Calculated properties

non-crystalline SiO2 carrying 4.1 Si-CH3 terminations per nm² of surface, C atom (in C4H8O; bonded to 3 H and C) of reacted butanal (turned into C5H11O (with CH3 from the slab, on Si)), coverage 0.69 per nm² | PBEsol ΔSCF on r2SCAN+rVV10 geometries (remark: not checked against measurements; one small patch, and a learned potential made the glass; other products may be lower) | core-level C 1s binding-energy shift (relative to C bonded to 3 H and C in gaseous butanal) -1.09 eV
bare Ru(0001) surface, C atom (in C13H17HfO; bonded to 3 H and O) of reacted Hf(MeCp)2Me(OMe) (split into C13H17HfO (on Ru) and CH3 (on Ru)), coverage 0.63 per nm² | r2SCAN ΔSCF on r2SCAN+rVV10 geometries (remark: not checked against measurements; other products may be lower) | core-level C 1s binding-energy shift (relative to C bonded to 3 H and O in gaseous Hf(MeCp)2Me(OMe), after adding the adsorbate-free surface's work function) -0.47 eV | initial-state part of the C 1s shift (relative to C bonded to 3 H and O in gaseous Hf(MeCp)2Me(OMe), after adding the adsorbate-free surface's work function) 1.77 eV | final-state (screening) part of the C 1s shift (relative to C bonded to 3 H and O in gaseous Hf(MeCp)2Me(OMe), after adding the adsorbate-free surface's work function) -2.24 eV
hydroxylated monoclinic HfO2(-111), with 2.3 terminal OH and 2.3 bridging OH per nm², C atom (bonded to 3 H and N; one of 4 alike) of intact adsorbed SiMe2(NMe2)2, coverage 0.76 per nm² | PBEsol ΔSCF on r2SCAN+rVV10 geometries (remark: not checked against measurements) | carbon 1s core-level shift (CLS) vs. the C atom with 3 H and one N as nearest neighbours in the free SiMe2(NMe2)2 molecule -0.57 eV